Simulation summary

CH3C(CH2)CH2 adsorbed on the Mo(111) surface
functional: r²SCAN+rVV10//rev-vdW-DF2
remark: the same calculation in rev-vdW-DF2 missed its lab check
formation energy relative to CH4(g) and H2(g): 2.28 eV

nitrogen substituting for oxygen in amorphous InGaZnO4 with a low density of 4.75 g/cm³, in place of an O atom that was bonded to Ga at 1.83 and 1.85 Å and Zn at 1.90 Å, Fermi level at the bottom of the conduction band, with 1/2 N2 and 1/2 O2 as references
functional: HISS
remark: a learned potential made the glass; not checked against measurements, and a related check on crystals missed; a single hole may be bound too weakly; one site in one model
defect formation energy, q = 0: 4.79 eV

C_i near the SiO2/4H-SiC interface, polar (0001) and (000-1) faces, 0.5 Å into the 4H-SiC from interface 1, the Si face, (0001), of 4H-SiC against SiO2, bonded to 2 C + 1 Si at charge +2, bonded to 1 C + 3 Si at charge -2, Fermi level at the VBM of 4H-SiC, against graphite
functional: HISS
remark: one site in one model; a lower state of another sort isn't counted; not checked against measurements
formation energy (q = -1): 7.90 eV

H2O impurity (one molecule, intact or as two OH) in amorphous 1:3:2 In-Ga-Zn oxide, at a site beside a void where it rests at charge 0 as two hydroxyls, with O bonded to Ga at 1.81 Å, Zn at 1.97 Å, and O bonded to Ga at 1.91 Å, Ga at 2.05 Å, Zn at 2.24 Å, Fermi level at the conduction band minimum, against water vapour
functional: DFT (r2SCAN)
remark: a learned potential made the glass; not checked against measurements, and a related check on crystals missed; without dispersion; one site in one model
defect formation energy, q = 0: -0.89 eV

SiI2CH3 adsorbed on the Si-terminated (10-11) surface of hexagonal MoSi2
functional: r²SCAN+rVV10//rev-vdW-DF2
remark: the same calculation in rev-vdW-DF2 missed its lab check; the surface itself rearranges
formation energy relative to CH4(g), SiH4(g), HI(g) and H2(g): -2.55 eV

N on O's site in amorphous In-Zn oxide (In:Zn = 1:1), at an O site originally bonded to In at 2.08 Å, In at 2.12 Å, In at 2.15 Å, Fermi level at the conduction band minimum, against ½N2 and ½O2
functional: hybrid DFT (HSE06)
remark: a learned potential made the glass; not checked against measurements, and a related check on crystals missed; one site in one model; may include the glass's own relaxation
defect formation energy, q = -1: 4.13 eV

surface-bound CN on silicon-terminated NbSi2(10-12)
functional: rev-vdW-DF2
remark: this method missed its lab check
reaction energy to form it from the gases CH4, NH3 and H2: 1.82 eV

N_O defect in a-In-Ga-Zn-O with a cation ratio of In:Ga:Zn = 1:2:1, in place of an O atom that was bonded to Ga at 1.85 and 1.86 Å and In at 2.22 Å, Fermi level at the bottom of the conduction band, with 1/2 N2 and 1/2 O2 as references
functional: DFT (r2SCAN)
remark: a learned potential made the glass; not checked against measurements, and a related check on crystals missed; one site in one model; includes a lasting rearrangement of the glass
defect formation energy, q = +1: 5.54 eV
defect formation energy, q = -1: 4.11 eV

CCCH2CHO adsorbed on the W(110) surface
functional: optB88-vdW//rev-vdW-DF2
remark: the same calculation in rev-vdW-DF2 missed its lab check
reaction energy to form it from the gases CH4, H2O and H2: 2.32 eV

Ir(Me-amd) adsorbed on Si-terminated IrSi(011) (axes b < a < c), Me-amd: N,N'-dimethylacetamidinate
functional: rev-vdW-DF2
remark: this method missed its lab check
formation energy w.r.t. Ir(s) + CH4(g) + NH3(g) + H2(g): 3.29 eV

Hf(N(CH3)2)3N adsorbed on Hf/N-terminated HfN(100)
functional: optB88-vdW//rev-vdW-DF2
remark: the same calculation in rev-vdW-DF2 missed its lab check; the program warned about an electronic state
formation energy w.r.t. Hf(s) + CH4(g) + NH3(g) + H2(g): -0.38 eV

CH3CH adsorbed on N/Ti-terminated TiN(100)
functional: RPBE//rev-vdW-DF2
remark: the same calculation in rev-vdW-DF2 missed its lab check
formation energy relative to CH4(g) and H2(g): 3.24 eV

NiAl (nickel monoaluminide) (Pm-3m), neutral vacancy on the aluminum sublattice (V_Al), chemical potentials bounded by the elemental phases or spontaneous vacancy formation, competing compounds not considered
functional: PBEsol on r²SCAN geometries
remark: not checked against measurements; the vacancy reconstructs
formation energy under Ni-rich conditions: 0.88 eV
formation energy under Al-rich conditions: 2.00 eV

interstitial H in a non-crystalline In-Ga-Zn mixed oxide (In:Ga:Zn = 5:1:3 by moles of metal), mean over sites, Fermi level at the conduction band minimum, against ½H2
functional: DD-PBE0
remark: a learned potential made the glass; not checked against measurements; some of its traps are shallow in r2SCAN, and may ionise in a larger cell
defect formation energy, q = -1: 0.56 eV

adsorbed cyclo-C(CHC)CCCHCH on the (0001) surface of ruthenium
functional: RPBE//rev-vdW-DF2
remark: the same calculation in rev-vdW-DF2 missed its lab check
formation energy relative to CH4(g) and H2(g): 9.87 eV

COH/C49-TiSi2(021) (Si-terminated, a < c < b)
functional: rev-vdW-DF2
remark: this method missed its lab check
reaction energy to form it from the gases CH4, H2O and H2: 1.89 eV

interstitial O in amorphous In-Zn oxide (In:Zn = 2:1), at a site where it rests at charge 0 as a peroxide ion, with O bonded to Zn at 1.96 Å, In at 2.20 Å, In at 2.56 Å, and O bonded to Zn at 2.03 Å, In at 2.23 Å, Fermi level at the conduction band minimum, against ½O2
functional: HSE06 (relaxed in HSE06)
remark: a learned potential made the glass; not checked against measurements, and a related check on crystals missed; one site in one model; the glass itself moved as HSE06 relaxed it
defect formation energy, q = 0: 0.66 eV
defect formation energy, q = -1: 0.44 eV
defect formation energy, q = -2: -0.19 eV

SiH3SiH adsorbed on the Si-terminated HfSi(210) surface (b < c < a)
functional: RPBE//rev-vdW-DF2
remark: the same calculation in rev-vdW-DF2 missed its lab check; an adsorbate has partly split
formation energy relative to SiH4(g) and H2(g): -0.45 eV

near-interfacial O_i defect in an a-Al2O3/a-InGaZnO4 stack, 5.3 Å into the amorphous InGaZnO4 from interface 2, bonded to 1 Ga + 1 O + 1 Zn at charge +2, bonded to 1 Ga + 2 In at charge -2, Fermi level at the VBM of amorphous InGaZnO4, against O2 molecules
functional: DFT (r2SCAN)
remark: one site in one model; not converged with the cell's size; its depth differs with its charge; not checked against measurements
formation energy (q = -2): 2.80 eV

an O vacancy near the interface of SiO2 on Si3N4, 2.7 Å into the amorphous SiO2 from interface 1, at a site bonded to 2 Si, Fermi level at the VBM of amorphous Si3N4, against O2 molecules
functional: HISS
remark: one site in one model; not checked against measurements
formation energy (q = +2): 3.73 eV
formation energy (q = +1): 4.99 eV
formation energy (q = 0): 6.82 eV
formation energy (q = -1): 11.20 eV
formation energy (q = -2): 16.31 eV

Al(CH3)2BrCl on Al/Sc-terminated Al3Sc(111)
functional: rev-vdW-DF2
remark: this method missed its lab check
formation energy (reference states: Al(s), HBr(g), CH4(g), HCl(g), H2(g)): -2.73 eV

atomic Cu adsorbed on Al-terminated θ-CuAl2(001)
functional: optB88-vdW//rev-vdW-DF2
remark: the same calculation in rev-vdW-DF2 missed its lab check; the surface itself rearranges
E_form relative to bulk Cu: 0.36 eV

one N atom replacing one O atom in amorphous In-Zn oxide (In:Zn atomic ratio 1:2), O site, d(Zn–O) = 1.86, 1.90, 1.90 Å in the defect-free cell, EF = E_CBM, chemical potentials from ½N2 and ½O2
functional: hybrid DFT (HSE06)
remark: a learned potential made the glass; not checked against measurements, and a related check on crystals missed; one site in one model
defect formation energy, q = +1: 5.00 eV
defect formation energy, q = -1: 4.18 eV

adsorbed SiH3SiH2SiH2 on the Ru/Si-terminated (110) surface of CsCl-type RuSi
functional: RPBE//rev-vdW-DF2
remark: the same calculation in rev-vdW-DF2 missed its lab check; an adsorbate has partly split
formation energy relative to SiH4(g) and H2(g): -1.91 eV